Within r²SCAN+D3(BJ), AgNCO (P21/m) is found to have a formation energy of -0.31 eV atom⁻¹. When it is measured, the formation enthalpy is -0.23 eV/atom (cyanate, single crystal).